compound, symmetry, system, method, remark, result
LiUN2, I41/amd, "B substituting for N, 1 in 16", PBEsol, -, lattice parameter a 4.336 Å; c-axis lattice parameter 11.05 Å; average nearest-neighbor distance at the 5-coordinate dopant site 2.282 Å; relative change in mean atomic volume 0.894 %
Fe2TlS2, I4/mmm, "neutral H interstitial, 25-atom cell", LDA, -, density of states N(E) averaged over approximately E_F ± 0.4 eV 0.557 states/eV per atom
SrMn2C2, I4/mmm, "(100) surface, 5.3 Å film", optPBE-vdW, -, WF 3.92 eV
VCu8, I4/mmm, -, MACE-MPA-0 (machine-learned potential), not the ground state, formation energy per atom 0.09 eV/atom
ordered In0.25Al0.75P0.75Sb0.25, Pm, -, PBEsol, -, formation energy per atom -0.31 eV/atom
TaPd, P4/nmm, "Mn substituting for Ta, site fraction 1/16", PET-OMat-S (machine-learned potential), -, energy of substitution 1.00 eV
ordered Cd0.25Hg0.75Te, R3m, "neutral Te-site vacancy (site 3 of 4), 32-atom host supercell, chemical potentials taken from the elemental phases", PET-MAD-S 1.6+D3(BJ) (machine-learned potential), -, ΔE_f 2.00 eV
BaMg4GeSi2, P4/mmm, "neutral Ba-site vacancy, 32-atom host supercell, chemical potentials taken from the elemental phases", r²SCAN+D3(BJ)-ATM, -, ΔE_f 3.41 eV
NbRh, -, "(001) surface slab, approximately 11 Å thick, with Zr on the outermost Nb sites", HSE06, -, calculated band-gap energy 0.00 eV
Nb2GaC, R-3m, "(11-20) surface, 4.7 Å film", PBEsol, -, WF 3.67 eV
Ba2Nb5O9, P4/mmm, "Na substituting for Ba, site fraction 1/4", WC, -, density of states N(E) averaged over approximately E_F ± 0.4 eV 0.219 states/eV per atom
Ag2HgGeSeTe3, Cm, -, r2SCAN, -, average volume per atom 30.7 Å^3/atom
Bi3TeSe3, P21/m, "Mo substituting for Bi (next to 4 Se and 2 Te), 1 in 12", LDA, "doubtful: the run may have ended in a false, metastable or unconverged electronic or spin state", density of states N(E) averaged over approximately E_F ± 0.4 eV 0.579 states/eV per atom; total spin moment per cell 0.000 μB; highest spin magnetic moment among all atomic sites 0.000 μB
SrNi2ZnF8, Cmmm, "(1 0 0) slab, film thickness 10.2 Å", PBEsol, -, VBM depth below vacuum 6.59 eV
TaW3MoN5, P3m1, "P substituting for N (site 1 of 5), site fraction 1/20", r2SCAN, -, energy of substitution 1.27 eV
ordered Hf0.5Zr0.5SSe, C2/m, -, optB88-vdW, -, direction-averaged hole mass m_h (harmonic mean) 0.675 m_0